Relaxed structures from a DFT study of Mg on Si's site at the perfect screw dislocation in SiC (F-43m)

They can include metastable forms and reference structures, such as a clean host or a free molecule. Learned potentials proposed many of the starting structures, and made any amorphous part.

The defect in the dipole's cell (C288MgSi287, charge -2), relaxed in r2SCAN:
576
Lattice="16.3671 -15.1168 1.5399 15.8743 15.1168 -1.5401 0 0 12.3218" pbc="T T T"
Si 23.151 7.869 -0.742
C 10.643 7.184 -0.569
C 21.358 7.278 -0.585
Si 10.644 5.308 -0.519
Si 12.421 7.831 -0.462
Si 19.55 10.425 -0.456
C 14.237 4.704 -0.38
C 19.579 4.76 -0.434
Si 16.012 5.355 -0.373
C 16.002 7.242 -0.406
Si 17.779 7.89 -0.434
C 12.423 9.71 -0.431
C 17.772 9.778 -0.393
Si 14.19 10.364 -0.36
Si 14.265 2.819 -0.272
C 14.18 12.248 -0.246
Si 15.934 12.907 -0.215
C 10.922 -0.394 0.047
Si 31.332 0.301 0.03
Si 23.107 0.389 0.009
C 15.88 14.794 -0.019
Si 4.421 0.37 0.069
Si 10.876 -2.282 0.294
Si 21.506 -2.195 0.344
C 4.375 2.249 0.297
Si 27.679 2.771 0.337
C 25.903 2.113 0.431
C 9.126 -2.991 0.523
Si 6.147 2.873 0.501
C 23.394 -5.356 0.635
Si 9.093 -4.819 0.602
C 6.144 4.756 0.577
Si 24.06 5.342 0.703
C 24.063 7.233 0.744
C 7.283 -5.362 0.844
C 25.222 -2.915 0.832
Si 7.938 5.351 0.808
C 7.944 7.233 0.759
Si 25.192 -4.737 0.872
C 22.257 4.786 0.927
Si 9.737 7.844 0.924
Si 22.257 2.919 1.008
Si 20.463 7.906 0.993
C 20.46 9.799 1.039
Si 5.421 -2.136 1.147
C 8.27 -0.461 1.121
C 9.806 2.143 1.073
C 11.554 4.68 1.066
Si 13.333 5.326 1.134
Si 18.687 5.38 1.116
C 13.325 7.21 1.097
C 18.68 7.27 1.089
Si 15.1 7.86 1.135
Si 11.511 10.35 1.094
C 3.651 -2.799 1.205
Si 26.907 -2.288 1.211
C 20.488 2.251 1.216
Si 11.578 2.795 1.177
C 16.91 4.734 1.176
C 15.093 9.745 1.172
Si 16.864 10.396 1.174
C 15.165 2.191 1.306
Si 16.934 2.845 1.283
C 16.841 12.283 1.288
C 26.817 -0.394 1.494
C 18.747 -0.295 1.529
Si 9.948 0.267 1.46
Si 15.227 0.303 1.508
Si 20.493 0.353 1.454
C 13.472 -0.354 1.554
C 5.318 -0.256 1.577
Si 1.749 0.339 1.554
Si 28.623 0.262 1.568
Si 13.517 -2.239 1.743
C 15.409 -12.927 1.754
Si 17.173 -12.27 1.774
C 11.751 -2.89 1.85
C 17.069 -2.838 1.756
Si 18.842 -2.185 1.763
C 28.599 2.156 1.82
Si 3.475 2.878 1.839
C 17.152 -10.385 1.877
Si 13.57 -9.8 1.92
Si 18.927 -9.736 1.936
Si 15.342 -7.261 1.916
C 15.328 -5.375 1.877
Si 17.106 -4.723 1.872
C 22.309 -2.829 1.906
C 11.79 -10.445 1.988
C 13.563 -7.909 1.955
C 18.917 -7.856 1.959
C 20.682 -5.341 1.995
Si 11.762 -4.775 1.956
Si 8.18 -2.249 2.009
Si 9.982 -7.289 2.125
Si 20.701 -7.208 2.052
C 9.983 -5.408 2.122
Si 22.47 -4.656 2.084
Si 6.997 0.447 2.105
C 7.053 2.31 2.094
Si 24.977 2.799 2.118
C 24.978 4.699 2.171
Si 23.155 7.877 2.338
Si 6.376 -4.696 2.447
C 8.86 4.699 2.423
C 26.11 -5.405 2.459
C 6.386 -2.793 2.54
Mg 24.271 -2.183 2.545
C 23.161 2.326 2.505
Si 8.86 2.81 2.49
Si 21.365 5.391 2.51
C 10.64 7.202 2.511
C 21.362 7.278 2.499
Si 23.132 0.443 2.589
C 19.583 4.76 2.648
Si 10.647 5.32 2.559
Si 12.419 7.84 2.618
Si 17.778 7.887 2.646
Si 19.548 10.419 2.624
C 27.879 -2.89 2.743
C 14.234 4.7 2.7
Si 16.01 5.352 2.707
C 16.001 7.239 2.674
C 12.417 9.722 2.65
C 17.771 9.775 2.686
Si 14.186 10.37 2.721
Si 2.727 -2.176 2.811
Si 29.628 -2.241 2.849
C 12.482 2.157 2.78
C 17.831 2.224 2.843
Si 14.258 2.812 2.809
Si 19.602 2.871 2.756
C 14.17 12.256 2.835
Si 15.928 12.91 2.866
C 29.589 -0.353 3.049
C 21.418 -0.247 3.015
Si 12.536 0.277 3.043
Si 17.878 0.333 3.04
C 10.73 -0.377 3.132
C 2.631 -0.292 3.06
C 16.125 -0.324 3.075
Si 31.337 0.304 3.089
Si 4.364 0.361 3.142
C 15.868 14.798 3.064
Si 26.032 0.269 3.198
C 18.077 -12.892 3.291
Si 14.495 -12.309 3.328
C 14.414 -2.868 3.298
Si 16.18 -2.211 3.265
C 14.476 -10.416 3.435
Si 16.252 -9.765 3.426
C 18.007 -5.341 3.439
Si 14.437 -4.753 3.41
C 19.741 -2.799 3.378
Si 10.833 -2.253 3.374
Si 21.539 -2.144 3.364
C 4.373 2.251 3.377
Si 27.701 2.804 3.425
C 19.83 -10.356 3.484
C 16.242 -7.877 3.457
Si 12.668 -7.287 3.514
Si 18.023 -7.226 3.482
C 12.663 -5.401 3.482
Si 19.795 -4.688 3.488
C 25.947 2.178 3.536
Si 10.892 -9.81 3.576
Si 21.611 -9.716 3.621
C 10.888 -7.924 3.619
C 21.61 -7.839 3.625
C 9.044 -2.82 3.599
Si 6.137 2.929 3.591
C 23.409 -5.333 3.712
Si 9.064 -4.744 3.679
C 24.368 -0.283 3.677
C 6.14 4.786 3.664
Si 23.405 -7.214 3.776
Si 24.058 5.338 3.783
C 7.945 7.238 3.841
C 24.062 7.231 3.821
C 7.279 -5.345 3.925
Si 7.942 5.357 3.889
Si 25.232 -4.765 3.981
C 22.262 4.762 4.02
Si 9.742 7.832 4.025
Si 22.272 2.869 4.1
C 11.549 4.67 4.145
Si 20.459 7.904 4.073
C 20.453 9.791 4.12
C 25.359 -2.997 4.192
Si 5.422 -2.157 4.224
C 9.786 2.116 4.175
Si 13.33 5.321 4.213
Si 18.686 5.379 4.196
C 13.324 7.207 4.174
C 18.678 7.267 4.169
Si 15.1 7.859 4.213
Si 11.517 10.344 4.191
C 3.651 -2.809 4.283
Si 27.009 -2.288 4.33
C 20.494 2.251 4.302
Si 11.568 2.78 4.263
C 16.91 4.734 4.256
C 15.095 9.746 4.25
Si 16.866 10.398 4.252
C 15.165 2.19 4.383
Si 16.934 2.846 4.361
C 16.845 12.286 4.366
Si 20.547 0.362 4.526
C 13.47 -0.357 4.602
C 27.05 -0.382 4.588
C 5.26 -0.29 4.633
C 18.776 -0.286 4.612
Si 1.747 0.34 4.644
Si 15.223 0.303 4.57
Si 28.733 0.28 4.649
Si 6.979 0.42 4.621
Si 9.901 0.242 4.718
C 15.412 -12.923 4.831
C 17.076 -2.831 4.845
Si 13.513 -2.242 4.811
Si 17.175 -12.268 4.851
C 11.747 -2.896 4.906
Si 18.85 -2.173 4.853
C 28.627 2.171 4.902
Si 3.474 2.878 4.922
C 17.156 -10.381 4.957
Si 13.579 -9.787 5.002
Si 18.932 -9.731 5.016
C 13.57 -7.899 5.038
C 18.926 -7.847 5.039
Si 15.347 -7.254 4.998
C 15.334 -5.369 4.961
Si 11.76 -4.779 5.025
Si 17.113 -4.717 4.954
C 11.807 -10.421 5.073
Si 20.712 -7.203 5.129
C 20.703 -5.32 5.076
C 22.501 -2.804 5.059
Si 9.981 -7.29 5.187
C 9.98 -5.409 5.171
Si 22.502 -4.684 5.181
C 7.043 2.241 5.151
Si 24.968 2.795 5.191
Si 8.173 -2.301 5.266
C 24.4 -0.427 5.263
C 24.971 4.698 5.255
Si 23.152 7.87 5.418
Si 6.366 -4.709 5.535
Si 24.336 -2.284 5.472
C 8.851 4.69 5.502
C 26.115 -5.428 5.583
C 6.366 -2.821 5.642
C 8.262 -0.471 5.605
C 23.164 2.252 5.619
Si 8.839 2.801 5.568
Si 10.646 5.302 5.641
Si 21.36 5.396 5.583
C 10.648 7.176 5.593
C 21.359 7.278 5.577
C 19.581 4.76 5.729
Si 12.424 7.828 5.7
Si 17.78 7.89 5.726
C 12.428 9.709 5.732
Si 19.55 10.425 5.705
Si 19.599 2.871 5.834
C 14.238 4.704 5.78
Si 16.012 5.354 5.786
C 16.003 7.241 5.754
C 17.773 9.779 5.767
Si 14.195 10.364 5.803
C 27.912 -2.892 5.872
Si 2.733 -2.17 5.89
C 12.501 2.159 5.861
C 17.828 2.225 5.923
Si 14.265 2.819 5.888
C 14.191 12.249 5.922
Si 15.941 12.908 5.949
Si 29.648 -2.24 5.954
C 2.662 -0.285 6.144
C 21.379 -0.286 6.122
Si 26.029 0.246 6.083
Si 12.618 0.276 6.12
Si 17.872 0.336 6.111
C 15.885 14.796 6.143
C 10.922 -0.394 6.207
C 29.602 -0.35 6.164
C 16.11 -0.321 6.152
Si 31.343 0.307 6.189
Si 4.422 0.371 6.229
Si 23.096 0.431 6.2
Si 16.173 -2.207 6.344
C 18.076 -12.89 6.373
Si 14.51 -12.295 6.41
C 14.404 -2.862 6.379
C 14.486 -10.406 6.515
Si 16.259 -9.759 6.507
C 16.248 -7.873 6.537
C 18.016 -5.339 6.519
Si 14.433 -4.749 6.49
C 19.772 -2.807 6.453
Si 10.875 -2.282 6.454
Si 21.561 -2.157 6.49
C 4.375 2.25 6.457
Si 27.689 2.784 6.498
C 19.83 -10.354 6.566
Si 12.665 -7.281 6.594
Si 18.029 -7.224 6.562
C 12.655 -5.394 6.563
Si 19.803 -4.692 6.572
C 25.914 2.132 6.6
Si 10.888 -9.804 6.655
Si 21.61 -9.711 6.711
C 10.88 -7.91 6.7
C 21.61 -7.833 6.711
C 9.125 -2.991 6.683
Si 6.147 2.872 6.661
C 6.144 4.756 6.737
C 23.405 -5.337 6.807
Si 9.093 -4.819 6.763
Si 23.407 -7.224 6.863
Si 24.063 5.345 6.864
C 7.945 7.228 6.921
C 24.063 7.235 6.906
C 7.283 -5.361 7.005
Si 7.939 5.345 6.968
Si 25.196 -4.733 7.058
C 22.258 4.79 7.094
Si 9.743 7.826 7.082
C 25.175 -2.815 7.168
C 9.806 2.141 7.233
Si 22.261 2.927 7.173
C 11.556 4.673 7.225
C 18.68 7.27 7.25
Si 20.463 7.906 7.154
C 20.46 9.799 7.2
Si 5.421 -2.136 7.307
C 8.27 -0.462 7.281
Si 11.578 2.791 7.337
C 16.91 4.735 7.337
Si 13.334 5.323 7.294
Si 18.687 5.381 7.277
C 13.328 7.206 7.257
Si 15.102 7.858 7.295
C 15.097 9.743 7.333
Si 11.52 10.339 7.256
Si 16.867 10.396 7.335
C 3.652 -2.799 7.365
Si 26.961 -2.257 7.389
C 20.494 2.251 7.381
Si 16.934 2.847 7.444
C 15.165 2.192 7.467
C 16.847 12.282 7.45
Si 9.947 0.266 7.62
Si 20.489 0.353 7.617
C 13.471 -0.353 7.715
C 26.866 -0.374 7.654
C 5.317 -0.256 7.738
C 18.747 -0.293 7.692
Si 1.752 0.339 7.715
Si 15.226 0.305 7.669
Si 28.657 0.276 7.725
C 15.416 -12.92 7.915
Si 17.178 -12.265 7.935
C 17.079 -2.834 7.917
Si 13.514 -2.238 7.903
Si 18.854 -2.179 7.93
C 17.157 -10.379 8.039
C 15.333 -5.371 8.038
Si 17.112 -4.719 8.032
C 11.749 -2.889 8.01
C 28.607 2.163 7.982
Si 3.475 2.877 8
C 11.796 -10.436 8.149
Si 13.576 -9.794 8.08
Si 18.932 -9.73 8.097
C 13.567 -7.904 8.116
C 18.927 -7.845 8.121
Si 15.347 -7.257 8.077
Si 11.761 -4.774 8.117
Si 20.712 -7.201 8.214
C 20.706 -5.315 8.162
C 22.502 -2.788 8.184
Si 8.179 -2.249 8.17
Si 9.983 -7.287 8.286
C 9.983 -5.407 8.283
Si 22.504 -4.687 8.284
Si 6.997 0.446 8.265
C 7.053 2.308 8.254
Si 24.982 2.803 8.274
C 24.979 4.699 8.333
Si 23.154 7.878 8.499
C 26.113 -5.418 8.62
Si 6.376 -4.696 8.608
C 8.86 4.693 8.584
C 6.385 -2.793 8.701
Si 24.307 -2.254 8.735
Si 23.108 0.449 8.669
C 23.174 2.321 8.679
Si 8.859 2.806 8.65
Si 10.649 5.31 8.718
Si 21.363 5.393 8.674
C 10.644 7.188 8.666
C 21.361 7.279 8.661
C 19.582 4.761 8.81
C 16.002 7.238 8.835
Si 12.422 7.832 8.778
Si 17.778 7.887 8.807
C 12.421 9.714 8.808
C 17.772 9.775 8.848
Si 19.549 10.42 8.785
C 27.885 -2.895 8.913
C 12.482 2.156 8.942
Si 19.6 2.872 8.918
C 14.233 4.699 8.862
Si 16.01 5.351 8.868
Si 14.19 10.366 8.881
Si 2.731 -2.176 8.973
Si 29.642 -2.242 9.016
C 17.83 2.225 9.004
Si 14.257 2.812 8.971
C 14.178 12.252 8.995
Si 15.933 12.909 9.027
C 29.597 -0.354 9.212
C 2.632 -0.293 9.222
C 16.123 -0.323 9.235
C 21.427 -0.257 9.184
Si 12.534 0.277 9.204
Si 17.875 0.335 9.202
C 15.868 14.795 9.228
C 10.73 -0.377 9.293
Si 26.065 0.257 9.316
Si 31.344 0.304 9.252
Si 4.365 0.361 9.303
Si 16.176 -2.21 9.421
C 18.078 -12.891 9.453
Si 14.502 -12.303 9.489
C 14.411 -2.868 9.455
C 19.761 -2.8 9.531
Si 10.832 -2.253 9.535
C 4.372 2.249 9.539
C 14.479 -10.412 9.596
C 19.828 -10.358 9.645
Si 16.255 -9.762 9.588
C 16.244 -7.875 9.618
Si 18.025 -7.226 9.644
C 12.662 -5.402 9.642
C 18.011 -5.339 9.599
Si 14.436 -4.753 9.569
Si 21.547 -2.145 9.595
C 24.384 -0.462 9.643
Si 27.695 2.789 9.587
Si 10.893 -9.81 9.735
Si 12.668 -7.287 9.674
Si 19.797 -4.69 9.657
C 25.926 2.143 9.694
Si 21.609 -9.723 9.783
C 10.888 -7.925 9.78
C 21.607 -7.846 9.788
Si 9.063 -4.744 9.841
C 9.043 -2.82 9.76
Si 6.136 2.925 9.752
C 6.138 4.781 9.825
Si 23.402 -7.243 9.945
C 23.404 -5.366 9.887
Si 24.056 5.336 9.944
C 7.944 7.225 10.004
C 24.061 7.23 9.982
C 7.278 -5.344 10.086
Si 25.221 -4.823 10.136
Si 7.941 5.348 10.051
C 25.244 -2.997 10.194
C 22.261 4.758 10.181
Si 9.742 7.819 10.174
Si 20.458 7.905 10.235
C 9.786 2.115 10.337
Si 22.271 2.865 10.267
C 11.548 4.669 10.307
C 13.323 7.206 10.336
C 18.677 7.268 10.33
C 20.453 9.792 10.282
Si 11.514 10.334 10.344
C 3.653 -2.809 10.445
Si 5.423 -2.157 10.386
Si 11.568 2.78 10.425
C 16.908 4.734 10.417
Si 13.33 5.321 10.376
Si 18.684 5.38 10.357
Si 15.1 7.858 10.375
C 15.095 9.744 10.412
Si 16.866 10.397 10.414
Si 26.992 -2.297 10.47
C 15.164 2.19 10.544
C 20.493 2.249 10.461
Si 16.932 2.846 10.523
C 16.845 12.285 10.528
C 27.038 -0.403 10.729
Si 15.222 0.302 10.731
Si 20.546 0.361 10.697
C 13.469 -0.357 10.763
C 5.26 -0.29 10.795
C 18.774 -0.289 10.768
Si 1.747 0.338 10.807
Si 28.729 0.268 10.808
Si 6.979 0.419 10.783
Si 9.901 0.242 10.879
C 15.412 -12.925 10.992
Si 17.176 -12.269 11.013
C 17.065 -2.834 10.992
Si 13.511 -2.242 10.971
Si 18.835 -2.178 11.006
C 17.154 -10.383 11.118
C 15.329 -5.372 11.119
Si 17.106 -4.72 11.113
C 11.746 -2.897 11.067
C 28.619 2.158 11.061
Si 3.473 2.876 11.084
C 11.797 -10.435 11.234
Si 13.575 -9.794 11.163
Si 18.93 -9.735 11.178
C 13.565 -7.905 11.198
C 18.921 -7.853 11.201
Si 15.344 -7.259 11.159
C 20.692 -5.332 11.238
Si 11.759 -4.78 11.185
C 22.47 -2.824 11.23
Si 9.98 -7.292 11.348
Si 20.706 -7.213 11.294
C 9.979 -5.41 11.332
C 24.377 -0.489 11.317
C 7.043 2.24 11.313
Si 22.486 -4.706 11.357
Si 8.173 -2.301 11.428
Si 24.956 2.786 11.357
C 24.967 4.69 11.414
Si 24.31 -2.338 11.643
C 26.114 -5.445 11.715
Si 6.366 -4.709 11.697
Si 8.84 2.801 11.73
C 8.85 4.689 11.665
Si 21.359 5.395 11.743
C 6.367 -2.821 11.804
C 8.263 -0.471 11.767
C 23.162 2.229 11.775
C 27.896 -2.904 12.004
C 12.5 2.16 12.023
Si 19.597 2.871 11.995
Si 2.733 -2.171 12.052
Si 29.636 -2.248 12.103
C 17.826 2.223 12.083
Si 26.003 0.218 12.223
C 29.586 -0.36 12.326
C 2.661 -0.286 12.306
C 16.109 -0.323 12.312
C 21.374 -0.299 12.285
Si 12.618 0.277 12.282
Si 17.872 0.333 12.272
C 18.074 -12.893 12.535
C 14.402 -2.865 12.537
Si 16.171 -2.21 12.502
Si 14.505 -12.302 12.571
C 19.718 -2.815 12.582
C 14.48 -10.414 12.676
C 19.827 -10.359 12.727
Si 16.253 -9.765 12.668
C 16.241 -7.88 12.698
Si 18.02 -7.231 12.724
C 12.653 -5.397 12.723
C 18.001 -5.349 12.677
Si 14.43 -4.752 12.65
Si 19.783 -4.698 12.734
Si 10.883 -9.811 12.817
Si 12.662 -7.285 12.755
Si 21.606 -9.716 12.873
C 10.878 -7.916 12.861
C 21.604 -7.843 12.872
Si 23.4 -7.229 13.024
